First-principles data

- antifluorite SnMg2, Sn_Mg^{0} defect, supercell of 24 atoms: PBE mean outward relaxation of the nearest neighbours around the defect 0.067 Å, largest host-atom relaxation distance 0.067 Å
- MoVO2 (space group P-3m1), Mn_Mo defect, x_Mn = 25%: r2SCAN+rVV10 (remark: doubtful) density of states within about 0.4 eV of the Fermi energy 0.401 states/eV per atom, spin polarization ratio near the Fermi energy 8.31 %, total magnetization of the cell 0.101 Bohr magnetons, maximum local spin moment 3.978 Bohr magnetons
- CdPb3Te4 (space group R-3m), Te_i^{0} defect, 32-atom cell, chemical potentials of the pure elements: LDA (remark: doubtful: it includes the strain energy of another functional's geometry) formation energy 2.03 eV
- ZnCu2 (space group Cmcm), (001) surface plane, thickness t = 5.5 Å: PBEsol ⟨dNN⟩ 2.517 Å, height difference between the highest and lowest nuclei in the film 3.741 Å, minimum nearest-neighbour distance 2.506 Å
- WSTe (space group R3m), 2D sheet, layer count 2: HSE06@PBE (remark: doubtful) ionization potential (IP) 3.33 eV
- Zn3SSe2 (space group P63mc), Vac_Zn^{0} defect (next to 3 S and 1 Se), 36-atom cell, chemical potentials of the pure elements: PBE formation energy 3.60 eV
- ZrGeSi2N4O2 (space group P1): LDA mh* (harmonic average over directions) 2.946 m_0
- Si3GeSn2 (space group Imm2), (100) surface plane, 6.2 Å film with H-terminated surfaces: HSE06@PBE ionization potential (IP) 4.95 eV